{"compound": "rhombohedral CsAcSeS", "space_group": "R3m, #160", "method": "DFT-HSE06", "theoretical least direct gap [eV]": 3.64, "theoretical band gap with spin-orbit coupling [eV]": 3.37, "theoretical least direct gap with spin-orbit coupling [eV]": 3.55}
{"compound": "monoclinic C₁₁H₁₆O₂S₅", "space_group": "P2₁, #4", "method": "r2SCAN+rVV10", "theoretical least direct gap [eV]": 2.49}